the gas-phase dissociative ionization e⁻ + BCl2(dmp) → BCl2⁺ + dmp + 2 e⁻, dmp: 3-dimethylaminopropyl
functional: CCSD(T)//ωB97X-D3(BJ)
remark: not checked against measurements
0 K thermochemical threshold energy: 12.83 eV